At the GGA-PBEsol level, monoclinic Au₈HfSb₄Sr (C2/m) shows a calculated E_g of 0.00 eV.

According to r2SCAN meta-GGA, tetragonal PtSeTeZn (P4/mmm) (+2.4% uniaxial strain along [110], other dimensions held) (remark: doubtful) has an elastic strain energy of 6.850 meV per atom.

At the GGA-PBEsol level, monoclinic GeO₈Si₃ (C2) (-1% uniaxial strain along [010]) shows an average volume per atom of 14.6 A^3/atom.

According to GGA-PBE, HfSiC2 (P3m1) (-1.5% biaxial strain in the (11-20) plane, other dimensions held) has a lowest zone-centre optic mode frequency (negative when imaginary) of 22.23 cm⁻¹.